First-principles data

[r²SCAN shifted to the HSE06 gap] AuLaSrO3 (Cmcm, No. 63): direct absorption onset at α = 1 μm⁻¹ = 3.61 eV, calculated absorption edge offset above E_g = 0.25 eV, direct absorption onset at α = 10 μm⁻¹ = 4.51 eV, direct absorption coefficient at 589 nm = 0.00 per μm, maximum theoretical PV efficiency for a 0.5-micrometer-thick absorber (direct absorption only) = 0.8 %
[r²SCAN+rVV10 shifted to the HSE06 gap] C9H9Cl2NO (P-1, No. 2): direct absorption onset at α = 1 μm⁻¹ = 4.30 eV, calculated absorption edge offset above E_g = 0.00 eV, direct absorption onset at α = 10 μm⁻¹ = 4.46 eV, direct absorption coefficient at 589 nm = 0.00 per μm, maximum theoretical PV efficiency for a 0.5-micrometer-thick absorber (direct absorption only) = 0.0 %
[r²SCAN+rVV10 shifted to the HSE06 gap] Ru(HF2)F3 (C2/c): direct absorption onset at α = 1 μm⁻¹ = 3.42 eV, calculated absorption edge offset above E_g = 0.10 eV, direct absorption onset at α = 10 μm⁻¹ = 4.02 eV, direct absorption coefficient at 589 nm = 0.00 per μm, maximum theoretical PV efficiency for a 0.5-micrometer-thick absorber (direct absorption only) = 1.0 %
[r²SCAN+rVV10 shifted to the HSE06 gap] Si3CCl8 (P-1, No. 2): direct absorption onset at α = 1 μm⁻¹ = 6.11 eV, calculated absorption edge offset above E_g = 0.31 eV, direct absorption onset at α = 10 μm⁻¹ = 7.06 eV, direct absorption coefficient at 589 nm = 0.00 per μm, maximum theoretical PV efficiency for a 0.5-micrometer-thick absorber (direct absorption only) = 0.0 %
[r²SCAN shifted to the HSE06 gap] LuBaIO6 (P312, No. 149): direct absorption onset at α = 1 μm⁻¹ = 4.85 eV, calculated absorption edge offset above E_g = 0.68 eV, direct absorption onset at α = 10 μm⁻¹ = 5.37 eV, direct absorption coefficient at 589 nm = 0.00 per μm, maximum theoretical PV efficiency for a 0.5-micrometer-thick absorber (direct absorption only) = 0.0 %
[r²SCAN shifted to the HSE06 gap] monazite EuPO4: direct absorption onset at α = 1 μm⁻¹ = 2.92 eV, calculated absorption edge offset above E_g = 0.03 eV, direct absorption onset at α = 10 μm⁻¹ = 3.00 eV, direct absorption coefficient at 589 nm = 0.00 per μm, maximum theoretical PV efficiency for a 0.5-micrometer-thick absorber (direct absorption only) = 5.6 %
[r²SCAN shifted to the HSE06 gap] Mo3ThCs2O12 (Pnnm, No. 58): direct absorption onset at α = 1 μm⁻¹ = 5.10 eV, calculated absorption edge offset above E_g = 0.03 eV, direct absorption onset at α = 10 μm⁻¹ = 5.44 eV, direct absorption coefficient at 589 nm = 0.00 per μm, maximum theoretical PV efficiency for a 0.5-micrometer-thick absorber (direct absorption only) = 0.0 %
[r²SCAN+rVV10 shifted to the HSE06 gap] TiBa2S4 (P2_1/c, No. 14): direct absorption onset at α = 1 μm⁻¹ = 3.28 eV, calculated absorption edge offset above E_g = 0.07 eV, direct absorption onset at α = 10 μm⁻¹ = 3.58 eV, direct absorption coefficient at 589 nm = 0.00 per μm, maximum theoretical PV efficiency for a 0.5-micrometer-thick absorber (direct absorption only) = 2.4 %
[r²SCAN shifted to the HSE06 gap] BeLi2GeS4 (I-4, No. 82): direct absorption onset at α = 1 μm⁻¹ = 4.28 eV, calculated absorption edge offset above E_g = 0.39 eV, direct absorption onset at α = 10 μm⁻¹ = 4.35 eV, direct absorption coefficient at 589 nm = 0.00 per μm, maximum theoretical PV efficiency for a 0.5-micrometer-thick absorber (direct absorption only) = 0.0 %